{"formula": "Pt-In compound PtIn", "sg": "No. 194", "xc": "DFT-r2SCAN", "Fermi-level DOS projected onto Pt 5d orbitals (per eV per Pt atom)": 0.14, "Fermi-level DOS projected onto In 5s orbitals (per eV per In atom)": 0.085, "Fermi-level DOS projected onto In 5p orbitals (per eV per In atom)": 0.31}
{"formula": "Ba-Ag-In compound Ba₂Ag₇In", "sg": "No. 115", "xc": "DFT-r2SCAN", "average volume of barium atoms by Bader partitioning [Å^3]": 28.2, "average volume of silver atoms by Bader partitioning [Å^3]": 24.6, "average volume of indium atoms by Bader partitioning [Å^3]": 25.8}